DFT results

Formula & Symmetry & Functional & Result \\
\hline
Co2NiPtB4 & Cm & HSE06 & calculated energy gap 0.00 eV \\
TaNbNi10 & P-1 & r2SCAN & volume 11.5 A^3/atom \\